{"formula": "GeSi5", "sg": "P3m1", "case": "(11-20) surface, 3.9 Å film, hydrogen-capped", "xc": "HSEsol", "conduction band minimum below the vacuum level [eV]": 2.77}
{"formula": "Na4OBr2", "sg": "I4/mmm", "case": "(001) surface, 21.8 Å film", "xc": "LDA", "conduction band minimum below the vacuum level [eV]": 2.37}
{"formula": "β-NaFeO2-type zinc germanium dinitride", "case": "(100) facet, 13.6 Å thick", "xc": "PBEsol", "conduction band minimum below the vacuum level [eV]": 4.42}
{"formula": "LiBiSeTe", "sg": "Pmn2_1", "case": "(100) facet, 6.7 Å thick", "xc": "optB88-vdW", "conduction band minimum below the vacuum level [eV]": 4.46}
{"formula": "scheelite-type NaO4I", "sg": "I41/a", "case": "(001) surface, 8.5 Å film", "xc": "HSEsol", "conduction band minimum below the vacuum level [eV]": 5.45}
{"formula": "CuGaSSe", "sg": "P3m1", "case": "(11-20) facet, 3.9 Å thick", "xc": "PBE", "conduction band minimum below the vacuum level [eV]": 3.69}
{"formula": "GaAl2As3", "sg": "Imm2", "case": "(010) facet, 18.1 Å thick", "xc": "HSE06@PBE", "conduction band minimum below the vacuum level [eV]": 3.99}
{"formula": "Si3GeSn2", "sg": "Imm2", "case": "(100) facet, H-capped slab of thickness 4.1 Å", "xc": "revPBE", "conduction band minimum below the vacuum level [eV]": 3.34}
{"formula": "SnGeS2Se2", "sg": "P2/m", "case": "2D sheet, 3L", "xc": "HSE03", "conduction band minimum below the vacuum level [eV]": 5.45}
{"formula": "TiO2-II", "sg": "Pbcn", "case": "(001) surface, 4.9 Å film", "xc": "LDA", "conduction band minimum below the vacuum level [eV]": 4.85, "lab value": "TiO2 (rutile, P42/mnm): electron affinity 4 eV (single crystal, derived from Au barrier height, assuming effective mass 9 m0, Au Schottky barrier)"}
{"formula": "Mg2ZnO3", "sg": "Immm", "case": "(001) facet, 18.1 Å thick", "xc": "PBEsol", "conduction band minimum below the vacuum level [eV]": 3.00}
{"formula": "YNaOS", "sg": "P3m1", "case": "(11-20) facet, 8.5 Å thick", "xc": "PBEsol", "conduction band minimum below the vacuum level [eV]": 2.03}
{"formula": "TiSnS4", "sg": "Imma", "case": "(110) facet, 10.0 Å thick", "xc": "revTPSS", "conduction band minimum below the vacuum level [eV]": 5.28}
{"formula": "InGaP2", "sg": "P3m1", "case": "(11-20) facet, 8.0 Å thick", "xc": "PBEsol", "conduction band minimum below the vacuum level [eV]": 3.81}
{"formula": "hafnium silicon selenide", "sg": "P4/nmm", "case": "(100) facet, 7.2 Å thick", "xc": "revTPSS", "conduction band minimum below the vacuum level [eV]": 4.56}
{"formula": "Pb3Cd2Se5", "sg": "C2/m", "case": "(010) facet, 9.0 Å thick", "xc": "LDA", "conduction band minimum below the vacuum level [eV]": 4.02}